First-principles data

VNi$_{3}$Se$_{4}$ (space group P-43m, no. 215), Cr at the vanadium position, 1 in 4 | r²SCAN | lattice constant a 5.408 Å | mean dopant–neighbour distance over the 4 closest atoms 2.319 Å
TiCu$_{3}$Zn$_{4}$ (space group P4/mmm, no. 123), Li at the Cu position (site 3 of 3), 1 in 12 | GGA-PBEsol | lattice constant a 3.961 Å | lattice parameter c 6.646 Å | mean dopant–neighbour distance over the 12 closest atoms 2.643 Å | relative variation of the volume per atom 0.092 %
Ru$_{5}$Pt (space group P-62m, no. 189), Au at the Ru position (next to 3 Pt and 9 Ru), 1 in 30 | r²SCAN | lattice constant a 4.716 Å | lattice parameter c 4.322 Å | mean dopant–neighbour distance over the 12 closest atoms 2.744 Å | relative variation of the volume per atom 0.820 %
TaNb$_{2}$N$_{3}$ (space group Imm2, no. 44), vanadium at the Nb position (site 2 of 2), 1 in 8 | r²SCAN | lattice constant a 2.933 Å | lattice parameter b 17.16 Å | lattice parameter c 5.081 Å | mean dopant–neighbour distance over the 6 closest atoms 2.190 Å | relative variation of the volume per atom -1.591 %
PuRu (space group Pm-3m) | GGA-PBEsol (remark: doubtful) | lattice constant a 3.323 Å | mass per unit volume 15.62 g/cm³ | mean nearest-neighbor separation 2.878 Å | smallest interatomic separation 2.878 Å [experiment: a = 3.363 Å (CsCl type), density 14.87 g/cm³ (CsCl type, from X-ray cell)]
MgCd$_{2}$Zn$_{3}$Te$_{6}$ (space group Pm, no. 6), Hg at the Zn position (site 3 of 3), 1 in 12 | r²SCAN | lattice constant a 7.763 Å | lattice parameter b 4.471 Å | lattice parameter c 11.02 Å | mean dopant–neighbour distance over the 4 closest atoms 2.856 Å | relative variation of the volume per atom 0.854 %
In$_{3}$Ga$_{2}$P$_{4}$Sb (space group P1, no. 1) | r²SCAN | lattice constant a 4.141 Å | lattice parameter b 5.864 Å | lattice parameter c 10.93 Å
AgAlTe$_{2}$ (space group I-42d, no. 122), Fe at the Ag position, 1 in 8 | r²SCAN | lattice constant a 6.335 Å | lattice parameter c 12.13 Å | mean dopant–neighbour distance over the 4 closest atoms 2.664 Å | relative variation of the volume per atom -1.011 %
Y$_{6}$ScInN$_{8}$ (space group P2/m, no. 10) | r²SCAN | lattice constant a 5.928 Å | lattice parameter b 3.416 Å | lattice parameter c 11.24 Å | β (conventional cell) 99.86 degrees
InSiTe$_{3}$ (space group P-31m, no. 162) | r2SCAN+rVV10 | lattice constant a 7.095 Å | lattice parameter c 7.232 Å
RhPtNiAl3 (space group P4mm), Ga substituting for Al (next to 6 Al, 4 Pt and 4 Rh), 1 in 12 | r²SCAN | lattice constant a 2.926 Å | lattice parameter c 9.230 Å | mean dopant–neighbour distance over the 14 closest atoms 2.793 Å | relative variation of the volume per atom 0.231 %
Ni3AgCu4 (space group Pmm2) | r²SCAN | lattice constant a 2.572 Å | lattice parameter b 7.137 Å | lattice parameter c 5.133 Å | mass per unit volume 9.482 g/cm³ | mean nearest-neighbor separation 2.476 Å | Ni–neighbour distance averaged over the 12 closest atoms 2.537 Å
Ca2Al2O5 (space group Ima2), Pd substituting for Ca, 12.5% Pd | HSE | lattice constant a 14.30 Å | lattice parameter b 5.410 Å | lattice parameter c 5.239 Å | mean dopant–neighbour distance over the 7 closest atoms 2.393 Å | relative variation of the volume per atom -0.223 %
D03 Mn$_{3}$Si, Na at the Si position, 1 in 8 | r²SCAN | lattice constant a 5.944 Å | mean dopant–neighbour distance over the 8 closest atoms 2.708 Å | relative variation of the volume per atom 21.52 %
MgSnGe$_{2}$O$_{6}$ (space group R3, no. 146) | r²SCAN | lattice constant a 5.031 Å | lattice parameter c 19.52 Å
Tl$_{2}$HgBr$_{4}$ (space group C2/m, no. 12) | HSE | lattice constant a 15.06 Å | lattice parameter b 4.642 Å | lattice parameter c 8.505 Å | mass per unit volume 5.892 g/cm³ | mean nearest-neighbor separation 2.880 Å | β (conventional cell) 118.3 degrees
ilmenite-type LiNbO3 (space group R-3), S substituting for O, 1 in 24 | r²SCAN | lattice constant a 5.255 Å | lattice parameter c 14.49 Å | mean dopant–neighbour distance over the 4 closest atoms 2.400 Å | relative variation of the volume per atom 3.876 %
ordered Hf$_{0.75}$Ti$_{0.25}$Te$_{2}$ (space group R-3m, no. 166) | r2SCAN+D3(BJ) | lattice constant a 7.848 Å | lattice parameter c 20.81 Å | mass per unit volume 7.201 g/cm³ | mean nearest-neighbor separation 2.833 Å | avg. interlayer spacing 6.935 Å
MgCu$_{2}$Zn$_{4}$ (space group I4/mmm, no. 139) | r²SCAN | lattice constant a 6.364 Å | lattice parameter c 4.908 Å
hexagonal Nb$_{5}$Ge$_{3}$ | r²SCAN | lattice constant a 7.673 Å | lattice parameter c 5.311 Å [experiment: a = 7.72 Å (hexagonal, impurity phase in deposited Nb3Ge, X-ray diffraction)]
Sc$_{3}$Ru$_{2}$Ni (space group P4/mmm, no. 123) | r²SCAN | lattice constant a 3.201 Å | lattice parameter c 9.406 Å
Ga2Al2BN5 (space group Imm2) | r²SCAN | lattice constant a 3.000 Å | lattice parameter b 3.004 Å | lattice parameter c 21.76 Å
CaIn$_{2}$As$_{2}$O$_{7}$ (space group R32, no. 155), Ir at the As position, 1 in 6 | GGA-PBEsol | lattice constant a 5.376 Å | lattice parameter c 24.73 Å | mean dopant–neighbour distance over the 3 closest atoms 1.835 Å | relative variation of the volume per atom -1.067 %
Sr$_{2}$Rh$_{5}$Zn$_{5}$ (space group Pmmm, no. 47) | GGA-PBEsol | lattice constant a 4.017 Å | lattice parameter b 5.531 Å | lattice parameter c 9.199 Å